With HSE06, we obtain for SrTaIr₂Al (space group No. 119) a theoretical band gap of 0.00 eV.

With r2SCAN, we obtain for ordered Mg₀.₅Hg₀.₂₅Zn₀.₂₅S (space group No. 156) a frequency of the lowest Γ-point optical mode (negative values denote imaginary frequencies) of 28.55 cm-1.

With HSE06, we obtain for ordered Rb₀.₅Na₀.₅InSi (space group No. 99) a DOS within ~0.2 eV of EF of 0.125 states/eV per atom.

With PBEsol, we obtain for Nb2W2RuC5 (space group P3m1) a DOS within ~0.2 eV of EF of 0.361 states/eV per atom, a polycrystalline shear modulus in the Voigt-Reuss-Hill approximation of 187.1 GPa, an E_VRH of 474.9 GPa, a C11 of 565.9 GPa, a C12 of 231.1 GPa and a C13 of 174.9 GPa.

Calculations on ordered Cs₀.₅K₀.₅LiTe (space group No. 99) with AM05 yield a theoretical band gap of 2.30 eV.

With HSE06+D3(BJ), we obtain for VSCl (space group No. 12) a formation energy from the elements of -1.30 eV per atom.

With HISS, we obtain for Fr2Au2SeS (space group Amm2) (remark: doubtful: it includes the strain energy of another functional's geometry) an excess enthalpy over a mechanical mixture of Cmcm FrAuSe and Cmcm FrAuS of 1.946 meV/atom.

Calculations on TaAs (space group No. 109) (under uniaxial strain of +1.5% in the [001] direction, other dimensions fixed) with AM05 yield a strain-induced change in total energy of 3.001 meV/atom and a uniaxial stress σ (positive in tension) of 3.663 GPa.

With HSE06, we obtain for NiIn (space group No. 191) (cell parameters taken from CuIn) a DOS within ~0.2 eV of EF of 0.379 states/eV per atom, a spin polarization ratio near the Fermi energy of 15.02 % and a largest local spin magnetic moment μ_spin of 0.111 μB.

With r2SCAN, we obtain for Zr₄NiCu (space group No. 65) (cell parameters taken from Zr₄PdCu) (remark: without LO-TO splitting) a top zone-centre optical mode of 205 cm-1.

Calculations on Ti₂N₂S (space group No. 164) (cell parameters taken from Hf₂N₂S) with LDA yield a theoretical band gap of 0.00 eV.

Calculations on PdNi₂AgCu₂ (space group No. 65) with PBEsol yield a polycrystalline P-wave velocity of 4.889 km/s, a transverse sound velocity vt of the polycrystalline aggregate of 2.500 km/s and an elastic-constant Debye temperature TD of 341.1 K.

Calculations on Zr₆Zn₄InSn (space group No. 139) with HSE06 yield a DOS within ~0.4 eV of EF of 0.598 states/eV per atom and an excess enthalpy over a mechanical mixture of P4/mmm Zr₃Zn₂In and P4/mmm Zr₃Zn₂Sn of -12.30 meV/atom.

Calculations on Ti₃V₂WRh₃Ga₃ (space group No. 44) with HISS yield a theoretical band gap of 0.00 eV.

Calculations on La₂Pd₂SnAs (space group No. 187) (cell parameters taken from La₂Pd₂GeAs) with r2SCAN yield a DOS within ~0.2 eV of EF of 0.455 states/eV per atom, a direction-averaged Drude plasma frequency of 3.072 eV, a basal-plane Drude plasma energy ħω_p of 3.647 eV, a free-carrier plasma energy in the c direction of 1.307 eV, a ρ0λ averaged over transport directions of 26.80 10⁻¹⁶ Ω m² and a product of resistivity and electron mean free path in the ab plane of 22.51 10⁻¹⁶ Ω m².

Calculations on Hf₃SnO₈ (space group No. 215) (cell parameters taken from Hf₃GeO₈) with r2SCAN yield a mean distance to the closest neighbouring atom of 2.037 angstrom and an average distance from the Sn site to its 4 nearest neighbors of 1.962 angstrom.

With PBEsol, we obtain for ordered Sr₀.₅Ca₀.₅SO₄ (space group No. 164) (remark: without LO-TO splitting) a top zone-centre optical mode of 1180 cm-1.

Calculations on ordered In₀.₂₅Al₀.₇₅P₀.₇₅As₀.₂₅ (space group No. 25) (cell parameters taken from GaAl₃P₃As) with r2SCAN yield a theoretical band gap of 1.60 eV.

With PBEsol, we obtain for Ta₂V₃C₂N₃ (space group No. 187) a formation energy from the elements of -0.83 eV per atom.

With LDA, we obtain for RuWO₄ (space group No. 109) a DOS within ~0.4 eV of EF of 0.215 states/eV per atom.

Calculations on MgPtIn (space group No. 216) with r2SCAN yield an a-axis lattice constant of 6.320 angstrom, a calculated density of 8.795 g cm⁻³, a mean distance to the closest neighbouring atom of 2.736 angstrom and an average distance from Mg to its 4 nearest neighbors of 2.736 angstrom.

Calculations on α-Si3N4 (space group P31c) (+6.75% shear strain between [0001] and [11-20]) with G0W0+BSE yield an index of refraction n at a wavelength of 589 nm accounting for electron-hole attraction of 2.069. Experiment gives unstrained Si3N4 (α, P31c) a refractive index of 2.1 (single crystal).

With MACE-MPA-0 (machine-learned potential), we obtain for Ti₄AlC₂S (space group No. 187) a polycrystalline shear modulus in the Voigt-Reuss-Hill approximation of 108.1 GPa, an E_VRH of 263.6 GPa, a C11 of 309.8 GPa, a C12 of 89.17 GPa, a C13 of 86.06 GPa and a C33 of 268.1 GPa.

Calculations on Cs₂RbMg₃H₉ (space group No. 166) (under uniaxial strain of -1% in the [112̄0] direction) with HSE06 yield a frequency of the lowest Γ-point optical mode (negative values denote imaginary frequencies) of 55.40 cm-1.

With HSE06, we obtain for Cu₃Sc₃SiSe₈ (space group No. 81) a calculated density of 4.349 g cm⁻³, a mean distance to the closest neighbouring atom of 2.429 angstrom, an a-axis lattice constant of 5.812 angstrom, a c lattice constant of 11.14 angstrom and an average distance from the Sc site to its 4 nearest neighbors of 2.577 angstrom.

With PBEsol, we obtain for TaNb₂Pd₃ (space group No. 123) a frequency of the lowest Γ-point optical mode (negative values denote imaginary frequencies) of 77.70 cm-1, an ab-plane electron-phonon resistivity at 300 K of 14.71 μΩ-cm, a phonon-induced electrical resistivity in the c direction at 300 K of 13.75 μΩ-cm, an EPC constant λ of 0.497 and an electronic MFP λe (T = 300 K) of 5.588 nm.

With PET-OMAD-S (machine-learned potential), we obtain for B2 PdCu (space group No. 221) ((111) biaxial strain, ε = -1.5%) a frequency of the lowest Γ-point optical mode (negative values denote imaginary frequencies) of 213.0 cm-1.

Calculations on BaCdSn (space group No. 186) with PBEsol yield a frequency of the lowest Γ-point optical mode (negative values denote imaginary frequencies) of 53.93 cm-1.

With rVV10, we obtain for ordered AlTe₀.₂₅Se₀.₅S₀.₂₅ (space group No. 6) a frequency of the lowest Γ-point optical mode (negative values denote imaginary frequencies) of 60.02 cm-1.

Calculations on HgSnS₂ (space group No. 123) with HSE06 yield a theoretical band gap of 0.00 eV.

With WC, we obtain for Cd₂GeTe₄ (space group No. 82) a frequency of the lowest Γ-point optical mode (negative values denote imaginary frequencies) of 47.07 cm-1.

With PET-OMAD-S (machine-learned potential), we obtain for NiAl (space group No. 59) a polycrystalline shear modulus in the Voigt-Reuss-Hill approximation of 64.83 GPa, an E_VRH of 169.1 GPa, a Poisson's ratio (Voigt–Reuss–Hill average) of 0.304, a polycrystalline P-wave velocity of 6.286 km/s, a transverse sound velocity vt of the polycrystalline aggregate of 3.336 km/s and an elastic-constant Debye temperature TD of 482.0 K. When NiAl (B2, Pm-3m) is measured, the shear modulus is 71.5 GPa (298 K) and the Young's modulus is 206 GPa. When NiAl (Pm-3m) is measured, the Poisson's ratio is 0.313 (298 K).